First-principles data

r2SCAN+rVV10 predicts that octafluorocyclobutane adsorbed on fluorinated bixbyite In2O3(111), with 3.4 bridging F per nm² (adsorbed as the whole molecule, 0.56 per square nanometre) has a shortest bond from adsorbate F to surface In of 2.63 Å and a maximum adsorption-induced C–F bond length change of 0.019 Å.